Crystal & Symmetry & Method & Lowest zone-center optical phonon frequency (negative if imaginary) [cm⁻¹] \\
\hline
ZnGeO3 & Amm2 & PBEsol & 39.43 \\
GdSeF & P4/nmm, No. 129 & SevenNet-l3i5+D3(BJ) (machine-learned potential) & 71.36 \\